Simulation summary

compound & space group & case & theory & surface energy [J/m²] \\
\hline
delta-Pd$_2$Al$_3$ & - & (10$\bar{1}$0)-oriented surface & r2SCAN+rVV10 & 1.8 \\
Li₃PrS₃ & R-3 & (11-26) slab & DFT (r2SCAN) & 0.5 \\
ScPd$_4$Al$_3$ & R$\bar{3}$m & (01$\bar{1}$5)-oriented surface & DFT (r2SCAN) & 1.4 \\
Ta5GeB2 & I4/mcm & (110) surface & DFT (r2SCAN) & 3.1 \\
Sc$_6$Ir$_2$O & P2$_1$/c & (001)-oriented surface & DFT (r2SCAN) & 1.4 \\
MnFe$_4$Si$_3$ & Im$\bar{3}$m & (211)-oriented surface & DFT (r2SCAN) & 2.3 \\
LaGaTe2 & P21/m & (11-2) surface & r2SCAN+rVV10 & 0.6 \\
V$_{12}$CrSi$_3$ & Pmmm & (102)-oriented surface & DFT (r2SCAN) & 2.7 \\